Computed values

Crystal  System  Functional  Kinetic energy of Si along the surface normal at t = 5.57 fs [eV]  Kinetic energy of Si along the surface normal at t = 11.74 fs [eV]  Kinetic energy of Si along the surface normal at t = 17.58 fs [eV]  Kinetic energy of Si along the surface normal at t = 25.47 fs [eV]  Kinetic energy of Si along the surface normal at t = 34.33 fs [eV]  Kinetic energy of Si along the surface normal at t = 44.18 fs [eV]
Si(100)-(2×1) with one OH and one H on each dimer, all OH on the same side of the dimer row  recoil ejection of Si from the surface, kick along the outward normal to Si, 4 Si-Si bonds to the surface, 3.26 Å below the highest atom, 1.18 nm² cell at 0 K, one trajectory at 14.11 eV recoil  r2SCAN molecular dynamics  12.49  9.40  7.36  5.43  4.33  3.69